Simulation summary

[r2SCAN+D3(BJ)] C6H12 [P21/c], at 2 GPa: mean electron mass = 1.35 m_e
[PBEsol] CdPb4S5 [I4/mmm], +1% uniaxial strain along [100]: mean electron mass = 0.24 m_e
[r²SCAN] Rb2SrCdSb2 [P-4m2]: mean electron mass = 0.13 m_e
[r²SCAN] Ba1 Ga2 In2 O7 [R32]: mean electron mass = 0.46 m_e